DFT results

crystal; case; functional; remark; log10 of the rate constant in cm³ molecule⁻¹ s⁻¹ (100 °C, high-pressure limit); log10 of the rate constant in cm³ molecule⁻¹ s⁻¹ (200 °C, high-pressure limit); log10 of the rate constant in cm³ molecule⁻¹ s⁻¹ (300 °C, high-pressure limit); log10 of the rate constant in cm³ molecule⁻¹ s⁻¹ (400 °C, high-pressure limit)
gas-phase formation of PtHCl(CO)2 and SiHCl3 from PtCl2(CO)2 and SiH2Cl2 via ligand exchange; -; transition-state theory with Eckart tunneling on ωB97M-V//ωB97X-D3(BJ); not checked against measurements; -30.1; -27.0; -24.9; -23.4
reaction NiCl2(g) + SiH4(g) → Ni(SiH3)Cl(g) + HCl(g); -; transition-state theory with Eckart tunneling on PBE0-D3(BJ)//ωB97X-D3(BJ); not checked against measurements; -24.4; -21.5; -19.6; -18.3
gas-phase protolysis Ti(N(CH3)2)4 + N2H4 → Ti(N(CH3)2)3(NH2NH) + HN(CH3)2; -; transition-state theory with Eckart tunneling on ωB97M-V//ωB97X-D3(BJ); this method missed its lab check on rates; -20.9; -19.8; -19.0; -18.4
the gas-phase protolysis SiH2I2 + CH3OH → SiHI2OCH3 + H2; -; transition-state theory with Eckart tunneling on ωB97M-V//ωB97X-D3(BJ); this method missed its lab check on rates; -29.9; -26.7; -24.6; -23.0
gas-phase protolysis Ir(acac)(CO)2 + N2H4 → Ir(NH2NH)(CO)2 + Hacac; Hacac: acetylacetone (enol), acac: acetylacetonate; transition-state theory with Eckart tunneling on PBE0-D3(BJ)//ωB97X-D3(BJ); the same calculation in ωB97M-V missed its lab check on rates; -26.0; -23.5; -21.9; -20.7
gas-phase ligand exchange Mo(CH2CHCH2)Cp(CO)2 + AlH3 → MoH(CH2CHCH2)(CO)2 + AlH2Cp; -; transition-state theory with Eckart tunneling on ωB97M-V//ωB97X-D3(BJ); "not checked against measurements; in ωB97M-V at 300 °C it's limited by the products' separation, so only an upper bound"; -35.1; -28.9; -24.9; -22.1
insertion channel of the gas-phase SiCl2 + BCl3 reaction leading to BCl2SiCl3; -; transition-state theory with Eckart tunneling on r2SCAN-D4//ωB97X-D3(BJ); "the same calculation in ωB97M-V missed its lab check on rates; may be far slower at low pressure"; -13.5; -13.7; -13.8; -13.8
the gas-phase oxidative addition NbCp(CO)3 + NH3 → NbH(NH2)Cp(CO)3; -; transition-state theory with Eckart tunneling on PW6B95-D3(BJ)//ωB97X-D3(BJ); "the same calculation in ωB97M-V missed its lab check on rates; may be far slower at low pressure"; -18.4; -17.4; -16.8; -16.2
formation of AlH(CH2)(CH3) and CH4 from AlH(CH3)2 and CH3 via gas-phase abstraction; -; transition-state theory with Eckart tunneling on PBE0-D3(BJ)//ωB97X-D3(BJ); -; -16.6; -15.9; -15.4; -15.0
gas-phase ligand exchange SiH2Cl2 + SiH2Cl2 → SiHCl3 + SiH3Cl; -; transition-state theory with Eckart tunneling on CCSD(T)//ωB97X-D3(BJ); not checked against measurements; -40.3; -34.8; -31.2; -28.7
gas-phase reaction MoO2Br2 + Si(OOH)(OSiH3)3 → MoO(OOSi(OSiH3)3)(OH)Br2; "second reactant: a molecular model of a hydroperoxide; surface modeled: silica"; transition-state theory with Eckart tunneling on r2SCAN-D4//ωB97X-D3(BJ); "not checked against measurements; another of the model's groups binds in the highest saddle, which may lie too low"; -22.4; -21.4; -20.7; -20.2
the gas-phase reaction MoF6 + Si(NH2)(OSiH3)3 → Mo(NHSi(OSiH3)3)F5 + HF; "second reactant: a molecular model of an amino group on oxide; surface modeled: silicon oxynitride"; transition-state theory with Eckart tunneling on r2SCAN-D4//ωB97X-D3(BJ); not checked against measurements; -25.6; -23.7; -22.5; -21.6
gas-phase addition MoO2(acac)2 + H2 → MoH(O)(acac)2(OH); acac: acetylacetonate; transition-state theory with Eckart tunneling on PBE0-D3(BJ)//ωB97X-D3(BJ); "not checked against measurements; may be far slower at low pressure"; -40.3; -34.7; -30.9; -28.2
formation of SiH2N(CH3)2 and CH4 from SiH3N(CH3)2 and CH3 via gas-phase abstraction; -; transition-state theory with Eckart tunneling on r2SCAN-D4//ωB97X-D3(BJ); -; -14.8; -14.3; -14.0; -13.7
the gas-phase reaction HfI4 + SiH(OSiH3)3 → HfHI3 + SiI(OSiH3)3; "second reactant: a molecular model of a hydride; surface modeled: silica"; transition-state theory with Eckart tunneling on r2SCAN-D4//ωB97X-D3(BJ); "not checked against measurements; another of the model's groups binds in the highest saddle, which may lie too low"; -26.3; -24.2; -22.8; -21.7
formation of MoF4 and CH3F from MoF5 and CH3 via gas-phase abstraction; -; transition-state theory with Eckart tunneling on r2SCAN-D4//ωB97X-D3(BJ); not checked against measurements; -14.3; -13.9; -13.6; -13.4
the gas-phase abstraction TaBr5 + CH3 → TaBr4 + CH3Br; -; transition-state theory with Eckart tunneling on PBE0-D3(BJ)//ωB97X-D3(BJ); "not checked against measurements; strong spin-orbit coupling is left out"; -14.4; -14.0; -13.8; -13.5
the gas-phase protolysis AlH(CH3)2 + HCl → AlH(CH3)Cl + CH4; -; transition-state theory with Eckart tunneling on ωB97M-V//ωB97X-D3(BJ); this method missed its lab check on rates; -13.5; -13.4; -13.3; -13.1
gas-phase oxidative addition Ru(C2H5)Cp(CO) + CH4 → RuH(C2H5)(CH3)Cp(CO); -; transition-state theory with Eckart tunneling on PBE0-D3(BJ)//ωB97X-D3(BJ); "the same calculation in ωB97M-V missed its lab check on rates; a lower saddle may exist; may be far slower at low pressure"; -23.3; -21.2; -19.7; -18.7
gas-phase reaction H2O + cyclo[OSiH2OSiH2OSiH2] → HOSiH2OSiH2OSiH2OH; "second reactant: a molecular model of a siloxane ring of three Si; surface modeled: silica"; transition-state theory with Eckart tunneling on PBE0-D3(BJ)//ωB97X-D3(BJ); not checked against measurements; -26.9; -23.9; -22.0; -20.5
the gas-phase reaction Hf(CH3O)(MeCp)2(CH3) + SiH3NHSiH3 → Hf(N(SiH3)2)(CH3O)(MeCp)(CH3) + MeCpH; "second reactant: a molecular model of an imide bridge; surface modeled: silicon nitride; MeCpH: 1-methylcyclopentadiene"; transition-state theory with Eckart tunneling on r2SCAN-D4//ωB97X-D3(BJ); not checked against measurements; -30.3; -27.4; -25.5; -24.1
the gas-phase oxidative addition Mo(CO)5 + CH4 → MoH(CH3)(CO)5; -; transition-state theory with Eckart tunneling on CCSD(T)//ωB97X-D3(BJ); "the same calculation in ωB97M-V missed its lab check on rates; may be far slower at low pressure; its basis overbinds saddles with such heavy atoms, so the barrier is probably too low"; -25.3; -22.5; -20.6; -19.3
gas-phase formation of MoH(O)Cl3 and SiH3SiH2Cl from MoOCl4 and Si2H6 via ligand exchange; -; transition-state theory with Eckart tunneling on ωB97M-V//ωB97X-D3(BJ); "not checked against measurements; part of the path wasn't followed, so the barrier may be higher"; -24.3; -22.2; -20.8; -19.8
reaction BCl3(g) + Si2Cl6(g) → BCl2SiCl3(g) + SiCl4(g); -; transition-state theory with Eckart tunneling on PW6B95-D3(BJ)//ωB97X-D3(BJ); not checked against measurements; -46.8; -40.2; -35.8; -32.6